formula; symmetry; case; functional; remark; bulk resistivity at room temperature [uOhm cm]; experimental value
MgY2Cu; #99; -; DFT (PBEsol); doubtful; 96.8; -
TiTa2NbC4; #123; -; DFT (PBEsol); -; 17.2; -
Al4N2PSb; #6; under uniaxial strain of +0.5% in the [001] direction; DFT (PBEsol); doubtful; 112.9; -
La3In2Ge; #164; -; DFT (PBEsol); -; 67.2; -
YPdAuAg; #119; -; DFT (PBEsol); -; 10.5; -
Ni2CuIn; #123; -; DFT (r2SCAN); -; 7.7; -
W2Ru2CN; #6; -; DFT (PBEsol); -; 54.7; -
Ni2InSn; P63/mmc; -; DFT (PBEsol); -; 7.8; -
RuPdZnGa; #47; -; DFT (PBEsol); -; 7.1; -
ScPd6Sb; #123; -; DFT (r2SCAN); -; 35.0; -
anti-CdI2-type Ta2C; -; -; DFT (r2SCAN); -; 13.9; resistivity 49 μΩ cm (293 K)
TaVC; Cm; -; DFT (PBEsol); -; 38.3; -